Computed values

At the LAK on r2SCAN geometries level, an O atom (bonded to 1 In and 3 Zn at 1.89 to 2.28 Å) in amorphous InGaZnO4 of low density (5.24 g/cm³) (defect-free, quenched sample 2) (remark: such values missed their lab check; a learned potential made the glass) shows a quadrupole coupling C_Q of ¹⁷O of -1.97 MHz.